DFT results

We ran PBE0 on a defect pair of magnesium substituting for hafnium and strontium substituting for hafnium in monoclinic hafnium dioxide (P2₁/c, no. 14) (remark: Mg_Hf–Sr_Hf(-4) may not be converged) and found that its metastable charge-state transition level (4-/3-) referenced to the VBM is 2.68 eV.
We ran DFT-r2SCAN on a defect pair of calcium substituting for zirconium and scandium substituting for zirconium in monoclinic zirconium oxide (P2₁/c, no. 14) and found that its metastable charge-state transition level (3-/2-) referenced to the VBM is 0.65 eV.
When a defect pair of silicon substituting for hafnium and tantalum substituting for hafnium in HZO (Pc, no. 7) (long-range-ordered alloy) is calculated with DFT-r2SCAN, the metastable charge-state transition level (0/+) referenced to the VBM is 4.07 eV and the metastable charge-state transition level (-/0) referenced to the VBM is 3.96 eV.